| compound | space group | functional | remark | MgAg2SiTe4–MgAg2SiS4 mixing energy (I-42m endmembers as reference) [meV atom⁻¹] |
|---|---|---|---|---|
| MgAg2SiTeS3 | Cm, no. 8 | HSE06 | doubtful: it includes the strain energy of another functional's geometry | 24.16 |